Calculated properties

[r2SCAN+rVV10 with HSE06 band edges] orthorhombic BaPd(010)/cubic HfPdSn(100) contact (remark: this method failed a lab check: a barrier's change between two metals on one substrate): E_c − E_F at the interface = 0.115 eV, E_F − E_v at the interface = 0.466 eV
[r2SCAN+rVV10 with HSE06 band edges] orthorhombic YGe(010)/rhombohedral BaTiO₃(112̄0) contact (remark: this method failed a lab check: a barrier's change between two metals on one substrate): E_c − E_F at the interface = 0.216 eV, E_F − E_v at the interface = 3.45 eV
[r2SCAN+rVV10 with HSE06 band edges] C15 NdMg₂(111)/hexagonal GaN(0001)A contact, fit 2 (remark: this method failed a lab check: a barrier's change between two metals on one substrate; 4f levels left out): E_c − E_F at the interface = 1.42 eV, E_F − E_v at the interface = 1.78 eV
[r2SCAN+rVV10 with HSE06 band edges] hexagonal Ti(0001)/tetragonal InGaSb₂(100) [zincblende (110)] contact (remark: this method failed a lab check: a barrier's change between two metals on one substrate): E_c − E_F at the interface = -0.115 eV, E_F − E_v at the interface = 0.228 eV
[r2SCAN+rVV10 with HSE06 band edges] marcasite-type CuSe₂(010)/hexagonal WSe₂(0001) contact (remark: this method failed a lab check: a barrier's change between two metals on one substrate): E_c − E_F at the interface = 1.31 eV, E_F − E_v at the interface = 0.109 eV
[r2SCAN with HSE06 band edges] Pt on Si(001): E_c − E_F at the interface = 0.658 eV, E_F − E_v at the interface = 0.461 eV [lab value: Pt on Si: Schottky barrier for electrons 0.9 eV (300 K, n-type; average where reported values spread), Schottky barrier for holes 0.25 eV (p-type; thin platinum silicide layer forms at interface)]
[r2SCAN with HSE06 band edges] ZrSi₂ on GaP(001) (remark: this method failed a lab check: a barrier's change between two contacts on one III–V crystal; this method failed a lab check: a barrier's change between two nitrides or other such compounds on Si or Ge): E_c − E_F at the interface = 1.13 eV, E_F − E_v at the interface = 1.10 eV
[r2SCAN+rVV10 with HSE06 band edges] monolayer WSe2 on ZrSiTe (remark: this method failed a lab check: a barrier's change between two contacts, against spectra): E_c − E_F at the interface = 1.42 eV, E_F − E_v at the interface = 0.332 eV
[r2SCAN+rVV10 with HSE06 band edges] W(110)–BaO(001) interface: E_c − E_F at the interface = 0.554 eV
[r2SCAN with HSE06 band edges] Lu on InGaAs₂(001) (remark: this method failed a lab check: a barrier's change between two contacts on one III–V crystal; this method failed a lab check: a barrier's change between two nitrides or other such compounds on Si or Ge): E_c − E_F at the interface = -0.473 eV, E_F − E_v at the interface = 0.992 eV
[r2SCAN+rVV10 with HSE06 band edges] trigonal NiTe₂(0001)/tetragonal SnO₂(110) contact, fit 3 (remark: this method failed a lab check: a barrier's change between two metals on one substrate): E_c − E_F at the interface = -0.289 eV, E_F − E_v at the interface = 3.14 eV
[r2SCAN with HSE06 band edges] LuSi on Si(110): E_c − E_F at the interface = 0.342 eV, E_F − E_v at the interface = 0.777 eV
[r2SCAN+rVV10 with HSE06 band edges] orthorhombic Co₂Si(101)/antifluorite K₂Te(110) contact, fit 2 (remark: this method failed a lab check: a barrier's change between two metals on one substrate): E_c − E_F at the interface = 0.319 eV, E_F − E_v at the interface = 2.46 eV
[r2SCAN+rVV10 with HSE06 band edges] monolayer SnS2 on Mg(0001) (remark: the sheet didn't stay whole; this method failed a lab check: a barrier's change between two contacts, against spectra): E_c − E_F at the interface = -0.516 eV, E_F − E_v at the interface = 2.98 eV
[r2SCAN with HSE06 band edges] Al on Cd2SeTe(001) (remark: this method failed a lab check: a barrier's change between two contacts on one III–V crystal; this method failed a lab check: a barrier's change between two nitrides or other such compounds on Si or Ge): E_c − E_F at the interface = -0.0913 eV, E_F − E_v at the interface = 1.19 eV
[r2SCAN+rVV10 with HSE06 band edges] hexagonal Nb₃Se₄(101̄0)/trigonal CaSb₂O₆(101̄1) contact (remark: this method failed a lab check: a barrier's change between two metals on one substrate): E_c − E_F at the interface = 1.20 eV, E_F − E_v at the interface = 3.61 eV
[r2SCAN+rVV10 with HSE06 band edges] single-layer SnO contacted by Sc(0001) (remark: this method failed a lab check: a barrier's change between two contacts, against spectra): E_c − E_F at the interface = 1.63 eV, E_F − E_v at the interface = 2.36 eV
[r2SCAN+rVV10 with HSE06 band edges] cubic TaIr₃(111)/rhombohedral Al₂O₃(0001) contact (remark: this method failed a lab check: a barrier's change between two metals on one substrate): E_c − E_F at the interface = 4.08 eV, E_F − E_v at the interface = 4.12 eV
[r2SCAN+rVV10 with HSE06 band edges] orthorhombic LaRh(010)/rock-salt LiF(100) contact (remark: this method failed a lab check: a barrier's change between two metals on one substrate): E_c − E_F at the interface = 4.21 eV, E_F − E_v at the interface = 7.64 eV
[r2SCAN+rVV10 with HSE06 band edges] hexagonal V₂AlC(0001)/hexagonal BN(0001) contact (remark: this method failed a lab check: a barrier's change between two metals on one substrate): E_c − E_F at the interface = 1.87 eV, E_F − E_v at the interface = 3.64 eV
[r2SCAN+rVV10 with HSE06 band edges] Cmce CoGe2(110) on F-43m CuI(110) (remark: this method failed a lab check: a barrier's change between two metals on one substrate): E_c − E_F at the interface = 1.96 eV, E_F − E_v at the interface = 0.597 eV
[r2SCAN+rVV10 with HSE06 band edges] tetragonal TiSb₂(110)/cubic BeS(110) contact (remark: this method failed a lab check: a barrier's change between two metals on one substrate): E_c − E_F at the interface = 1.65 eV, E_F − E_v at the interface = 2.43 eV
[r2SCAN with HSE06 band edges] VN on GaP(001) (remark: this method failed a lab check: a barrier's change between two contacts on one III–V crystal; this method failed a lab check: a barrier's change between two nitrides or other such compounds on Si or Ge): E_c − E_F at the interface = 1.35 eV, E_F − E_v at the interface = 0.886 eV
[r2SCAN+rVV10 with HSE06 band edges] antifluorite Ir₂P(111)/trigonal La₂O₃(0001) contact (remark: this method failed a lab check: a barrier's change between two metals on one substrate): E_c − E_F at the interface = 2.02 eV, E_F − E_v at the interface = 3.25 eV
[r2SCAN+rVV10 with HSE06 band edges] I4/mmm Pt2Si(100) on P21/c HfO2(111) (remark: this method failed a lab check: a barrier's change between two metals on one substrate): E_c − E_F at the interface = 2.02 eV, E_F − E_v at the interface = 3.64 eV
[r2SCAN+rVV10 with HSE06 band edges] Fm-3m TiN(100) on F-43m BAs(100) (remark: this method failed a lab check: a barrier's change between two metals on one substrate): E_c − E_F at the interface = 1.56 eV, E_F − E_v at the interface = 0.195 eV
[r2SCAN+rVV10 with HSE06 band edges] fcc Cu(111)/hexagonal BN(0001) contact (remark: this method failed a lab check: a barrier's change between two metals on one substrate): E_c − E_F at the interface = 2.63 eV, E_F − E_v at the interface = 2.89 eV
[r2SCAN+rVV10 with HSE06 band edges] hexagonal AuSn(0001)/hexagonal BN(0001) contact (remark: this method failed a lab check: a barrier's change between two metals on one substrate): E_c − E_F at the interface = 2.86 eV, E_F − E_v at the interface = 2.66 eV
[r2SCAN+rVV10 with HSE06 band edges] Heusler Co₂MnGe(100)/cubic BaZrO₃(100) contact, fit 2 (remark: this method failed a lab check: a barrier's change between two metals on one substrate): E_c − E_F at the interface = 1.37 eV, E_F − E_v at the interface = 3.31 eV
[r2SCAN+rVV10 with HSE06 band edges] cubic HfC(100)/hexagonal BN(0001) contact (remark: this method failed a lab check: a barrier's change between two metals on one substrate): E_c − E_F at the interface = 2.63 eV, E_F − E_v at the interface = 2.88 eV
[r2SCAN+rVV10 with HSE06 band edges] hexagonal Nb₂GaC(0001)/hexagonal AlN(0001)B contact, fit 2 (remark: this method failed a lab check: a barrier's change between two metals on one substrate): E_c − E_F at the interface = 1.26 eV, E_F − E_v at the interface = 4.38 eV
[r2SCAN+rVV10 with HSE06 band edges] cubic SrHg(100)/rock-salt LiF(100) contact (remark: this method failed a lab check: a barrier's change between two metals on one substrate): E_c − E_F at the interface = 5.96 eV, E_F − E_v at the interface = 5.89 eV